* AgGa6Br6Cl5 in P1: evGW0 from r²SCAN minimum vertical QP gap in eigenvalue-only self-consistent GW with fixed W (evGW0) 3.05 eV
* LiCuZn₄Al₂O₈ in #6: the study of doping limits (r²SCAN, against HSE06's band edges) p-type dopability limit above the valence band edge 0.86 eV, E_C − E_F at the n-type doping limit 0.95 eV, doping limit (lesser of n-type and p-type) 0.86 eV
* Cs₂Zn₃S₄ in #72: r2SCAN theoretical density 4.23 g/cm³, energy relative to competing phases -35 meV per atom, energy of cohesion 3.13 eV per atom; vs experimental value: density 4.22 g/cm³ (Cs2Mn3S4 type, directly measured density)
* (1 0 0) BaGaAlSe₄ surface in #23: r2SCAN surface energy γ 0.25 J/m²
* Hf₃₅TlSn₃GeC₂₈Sb₁₀ in #146: r2SCAN cell volume per atom 17.9 Å3/atom
* Ce₂Si₂S₇ in #2: HSE06 calculated E_g (direct) 3.27 eV, calculated band gap including spin-orbit coupling 3.16 eV
* (0 1 0) CuAlBO₄ surface in #62: r²SCAN+U IP 5.65 eV
* (0 0 1) PtTe₄ surface in #12: r²SCAN+rVV10 surface energy γ 0.33 J/m²
* Cs7BaSiAs7S16 in P1: HSE06 calculated E_g (direct) 2.10 eV
* Sr₅Bi₃O₁₂ in #2: r2SCAN bulk elastic modulus 112 GPa
* Ti₁₃Se₁₀S₁₆ in #164: r²SCAN+rVV10 E_f -1.40 eV per atom
* Ca₆Pd₁₆Al₇ in #225: r2SCAN E_f -0.83 eV per atom
* In₂SeS₂ in #160: r2SCAN magnetic moment 0.00 μB per atom
* Zr8Pb3C7 in P-3m1: r2SCAN cell volume per atom 16.4 Å3/atom
* Ti₃Al₂Bi in #129: r2SCAN theoretical density 5.59 g/cm³, energy relative to competing phases 139 meV per atom, energy of cohesion 4.16 eV per atom, density of states at the Fermi energy 0.50 per eV per atom
* CaPtSiO₅ in #15, neutral vacant O site: r²SCAN with the RPA's correction O vacancy formation energy with RPA correction 2.09 eV